Computed values

Formula & Space group & Case & Theory & Remark & Result \\
\hline
unsupported 5-cation-layer Hf$_{0.5}$Zr$_{0.5}$O$_2$ (101) slab cleaved from the tetragonal P42/nmc phase & - & 4 NH-for-O substitution(s) per 45 Å² surface cell on each side, layer-by-layer Hf/Zr ordering, indices of the 3.6 × 3.6 × 5.2 Å bulk cell & r²SCAN on r²SCAN+rVV10 geometries & not checked against measurements & surface energy (mean of both faces, relative to the crystal and free NH3 and H2O at 0 K) 2.9 J/m2; formation energy relative to bulk monoclinic P21/c and gas-phase NH$_3$ and H$_2$O at 0 K 925.3 meV per cation; bulk energy of the parent phase with respect to monoclinic P21/c bulk 114.1 meV per cation; surface functionalization energy per O replaced by NH (from the bare film, reactant NH$_3$, byproduct H$_2$O, negative if downhill) 1.130 eV \\
a free-standing (001) film of 6 cation layers cut from monoclinic (P21/c) ZrO2 & - & with 1 × (O added as a peroxide) on each face per 27 Å² cell & PBEsol on r²SCAN+rVV10 geometries & not checked against measurements & surface energy (mean of both faces, relative to the crystal and free O2 at 0 K) 1.5 J/m2; E$_{form}$ from bulk monoclinic P21/c and free molecular O$_2$ at 0 K 422.3 meV per cation; reaction energy per O added to the bare film as a peroxide from O$_2$ (negative if favourable) -0.058 eV; absolute vacuum-level difference between the two surfaces 0.01 eV \\
unsupported 6-cation-layer HfO$_2$ (110) slab cleaved from the tetragonal P42/nmc phase & - & indexing cell 3.6 × 3.6 × 5.2 Å, biaxial strain: -3%, adsorbates: none & LDA on r²SCAN+rVV10 geometries & not checked against measurements; it may have no barrier to the lower form; only metastable & surface energy (mean of both faces, relative to the equally strained crystal) 2.1 J/m2; ΔE vs. unstrained bulk m-phase (P21/c) 676.7 meV per cation; absolute vacuum-level difference between the two surfaces 0.00 eV \\
Al$_3$Ta & I4/mmm & (103) facet, outer planes as cut: Ta/Al/Al/Al at depths of 0.0/0.6/1.1/1.7 Å, axes: 3.8 × 3.8 × 8.6 Å & RPBE//rev-vdW-DF2 & not checked against measurements & surface energy (at mid-range chemical potentials) 2.7 J/m2 \\